Computed values

## Cd2ZrTiO6 in R3
PBE results
remark: doubtful: it includes the strain energy of another functional's geometry
enthalpy of mixing ΔH_mix from the R32 end members CdZrO3 and CdTiO3: -0.690 meV per atom